First-principles data

Calculations on 1T-NbS₂ with GFN1-xTB (tight binding) yield a mean density of states in a window of roughly ±0.2 eV centred on E_F of 1.100 states/eV per atom and a mean Fermi speed of 2.099 10⁵ m/s.

Calculations on tetragonal NbO₅V (P4/nmm) with rev-vdW-DF2 yield an E_form of -2.55 eV per atom.

Calculations on rhombohedral BaCu₄P₂ (R3̄m) with PET-OMat-S (machine-learned potential) yield an E_form of -0.38 eV per atom.

With SCAN, we obtain for tetragonal MoO₈Ti₂Zr (P422) (external pressure of 4.5 GPa) a calculated electronic band gap of 0.53 eV.